First-principles data

Task: estimate the PW91 result for PbGe [F-43m].
Answer: calculated E_gap 0.0 eV